Simulation summary

formula & space group & system & theory & remark & result \\
\hline
rutile cell of 8 TiO$_{2}$ formula units with 2 Ti replaced with Ga and 1 O atom removed & - & energetically preferred among sampled configurations, (110) thin film coherent with IrO$_{2}$, P1 structure, axes a ≤ b of the rutile parent cell & DFT-LDA & not checked against measurements; for one orientation of the dopants & lattice constant a 4.430 Å; unit-cell edge length b 4.449 Å; unit-cell dimension c 3.140 Å; volume per formula unit 30.93 Å^3; max(abs(α − 90°), abs(β − 90°), abs(γ − 90°)) 1.8 ° \\
H-Si(111) surface & - & reaction SiHCl3(g) + H* → SiHCl2* + HCl(g) (exchange with a surface group; the two bonds swap partners) at a surface Si atom, calculated in a cell of 1.15 square nanometers & HSE06-D3(BJ)//r2SCAN+rVV10 & its k-points omit Γ, so the gap may be too wide & E$_{LUMO}$ of the reacted slab vs. vacuum (any gas-phase product removed) -3.84 eV \\
HfO2 & Pca21 & Er on Hf's site & DFT (r2SCAN) & - & Bader charge on Er for defect charge state q = +1 2.19 e; Bader charge on Er for defect charge state q = -1 2.21 e \\
As1 Ga1 & F-43m & substitutional As on the Ga site at the Ga-core 30° Shockley partial, Burgers vector 1/6⟨112⟩, line along ⟨110⟩, glide plane (111), core structure: glide set, with its core atoms paired along the line, one defect per 16.0 Å of line & DFT (r2SCAN) & this method missed its lab check in Si; includes the potential of a charged line, which depends on the cell & binding energy to the dislocation (positive = attractive) for a mid-gap Fermi level, charge state +2 at the core and +1 in the bulk 1.38 eV; binding energy to the dislocation in charge state +2 (positive = attractive) 1.64 eV; binding energy to the dislocation in charge state +1 (positive = attractive) 1.23 eV \\
FeF$_{2}$(H$_{2}$O)$_{4}$⁺ (aq) & - & octahedral, spin multiplicity 6 & B3LYP-D4/C-PCM with 12 explicit outer waters & - & average Fe–F bond length 1.892 Å; mean Fe–O(H2O) bond length 2.093 Å; total number of HBs donated to the outer solvating waters 8; number of H-bonds accepted by the solute from the outer waters 3 \\
2×2 Al adatom structure of clean AlN(0001) & - & reaction N2H4(g) → N2H3* + H* (dissociative adsorption; N2H3 goes to the Al rest atom and H to the Al adatom) at an adatom and the nearest rest atom (bare Al and bare Al), cell cross-section 1.00 nm² parallel to the surface & ωB97M-V//r2SCAN+rVV10 & not checked against measurements & E$_{ads}$ before reaction (negative = bound) -2.07 eV; E(product) − E(separated reactants) -2.68 eV \\
BuNH2 adsorbed on α-cristobalite SiO2(101) with 4.9 single silanols per nm² & - & molecular adsorbate, areal density 0.61 nm⁻² & ωB97M-V//r2SCAN+rVV10 & the same calculation in r2SCAN+rVV10 missed its lab check & energy of adsorption, negative when adsorption is favorable -0.97 eV \\
V$_{2}$AlC MAX phase & P6$_{3}$/mmc & r2SCAN-relaxed structure & hybrid DFT (HSE06) & - & resistivity–mean free path product for transport along a, constant-λ approximation 8.70 ×10⁻¹⁶ Ω m²; (ρ₀λ)_c, constant mean free path 32.1 ×10⁻¹⁶ Ω m²; ρ$_{0λ}$ from the directionally averaged conductivity in the constant-mean-free-path approximation 11.5 ×10⁻¹⁶ Ω m² \\
α-Al$_{2}$O$_{3}$ & R-3c & N in an interstitial position, charge +1, spin 1, about C1 symmetry, nucleus: Al with 6 O at 1.79 to 1.99 Å, 2.4 Å from the atom with the most spin & r2SCAN on HSE06 geometries & a lower, rearranged state exists; the ground state is unsure & ²⁷Al C$_{Q}$ 5.20 MHz; site spin magnetisation (Voronoi-cell integration) 0.007 electrons \\
cubic Y2O3 & Ia-3 & interstitial H next to interstitial H, in its lowest form at each charge & DD-r2SCAN & the pair may not be bound; not checked against measurements & trace of the relaxation volume tensor for q = +2, E$_{F}$ at the VBM 5.6 Å^3; relaxation volume in charge state +2 with the Fermi level at the conduction band minimum 14.9 Å^3; (dE_f/dε_∥)_min over orientations, (001) biaxial strain, tension positive, q = +2, E$_{F}$ = E$_{VBM}$ -96 meV/%; maximum dE_f/dε over defect orientations for biaxial tensile strain in the (001) plane, q = +2, E$_{F}$ at the VBM -34 meV/%; strain sensitivity of the defect formation energy under [110] uniaxial tensile stress, signed minimum over orientations (q = +2, Fermi level at VBM) -60 meV/%; upper limit over orientations of the formation energy vs. tensile strain slope, uniaxial stress along [110], charge +2, Fermi energy at the valence band edge -10 meV/% \\
gas-phase dissociative ionization e⁻ + AsHMe → AsMe⁺ + H + 2 e⁻ & - & - & PBE0-D3(BJ)//ωB97X-D3(BJ) & not checked against measurements & thermochemical reaction threshold ΔE(0 K) 11.43 eV \\
the gas-phase dissociative electron attachment e⁻ + WCl5(SH) → WCl5⁻ + SH & - & - & B2GP-PLYP-D3(BJ)//ωB97X-D3(BJ) & not checked against measurements & thermochemical reaction threshold ΔE(0 K) -1.60 eV \\